Calculated properties

| Formula | Symmetry | Case | Theory | Remark | Result |
|---|---|---|---|---|---|
| diamond cubic Si | Fd-3m | Cl interstitial defect, net spin 0 μB at charge +1 and 1 μB at charge 0 | r2SCAN | depends on the cell's size; such barriers missed their lab check, and real ones can be far lower | Marcus barrier height for electron trapping at the defect with charge +1 0.01 eV |
| monoclinic HfO2 | P21/c | substitutional Na on the Hf site, net spin 1 μB at charge 0 and 0 μB at charge -1, in a metastable form at charge -1 | DD-r²SCAN | one vibration describes it poorly; the host also self-traps holes; such barriers missed their lab check, and real ones can be far lower | ΔE_b for h⁺ capture (Marcus), initial charge state -1 0.01 eV |
| 4H-SiC | P63mc | interstitial W, net spin 0 μB at charge +2 and 1 μB at charge +1 | DD-r²SCAN | such barriers missed their lab check, and real ones can be far lower | Marcus barrier height for electron trapping at the defect with charge +2 1.72 eV; classical activation energy for hole capture at charge +1, from the CC diagram 1.16 eV; ΔE_b for h⁺ capture (Marcus), initial charge state +1 0.43 eV |
| wurtzite GaN | P63mc | Ru on Ga's site, net spin 3 μB at charge 0 and 4 μB at charge -1, in a metastable form at charge 0 | HSE06 | a lower electronic state was found; the spin is unsure; the carrier changes its orbital on the way; such barriers missed their lab check, and real ones can be far lower | Marcus barrier height for electron trapping at the defect with charge 0 0.00 eV; ΔE_b for h⁺ capture (Marcus), initial charge state -1 1.03 eV |